Calculated properties

We ran r2SCAN meta-GGA on trigonal LaScCu₂O₄ (P3̄m1) and found that its electron band mass is 1.04 mₑ.
We ran r2SCAN meta-GGA on cubic RbPN₂ (Fd3̄m) and found that its electron band mass is 0.43 mₑ.
We ran DFT (PBEsol) on rhombohedral Al₃B₂P₅ (R3m) and found that its electron band mass is 0.35 mₑ.
When orthorhombic Ba₄AlGa₃O₁₀ (Fmm2) is calculated with r2SCAN meta-GGA, the electron band mass is 0.25 mₑ.
When rhombohedral Cs₂SrS₂O₈ (R3̄m) is calculated with DFT (PBEsol), the electron band mass is 0.46 mₑ.
We ran MGGAC on rhombohedral KNa₂InCl₆ (R3̄) and found that its electron band mass is 0.95 mₑ.
When trigonal BaNbBiO₆ (P312) is calculated with MS-PBEl, the electron band mass is 0.53 mₑ.
When cubic MgTlBi (F4̄3m) is calculated with HSEsol, the electron band mass is 0.15 mₑ.